Simulation summary

Formula  Symmetry  System  Functional  Remark  Result
diamond (carbon)  -  V_C–N_C pair, net spin moment: 2 μB for charge -1, 1 μB for charge -2  hybrid DFT (HSE06)  -  E(−/2−) - E_VBM 4.89 eV; E_CBM - E(−/2−) 0.41 eV
alpha-quartz SiO2  P3221  N on O's site next to interstitial Li, charge +1, spin 1/2, about C1 symmetry, nucleus: O with 2 Si at 1.59 to 1.62 Å, 2.71 Å from the atom with the most spin  r²SCAN on HSE06 geometries  in a test radical the isotropic part was over 25% off the all-electron value  isotropic part of the ¹⁷O hyperfine tensor -5.92 MHz; anisotropic ¹⁷O hyperfine coupling constant b (A∥ = a + 2b) -4.53 MHz